r²SCAN predicts that a (011)-oriented Zr₃TaN₂ surface (Cmcm) has an E_surf of 2.1 J m⁻².
r²SCAN+rVV10 predicts that a (211)-oriented Ti₅Os₈Sn₃ surface (Pm-3m) has an E_surf of 3.2 J m⁻².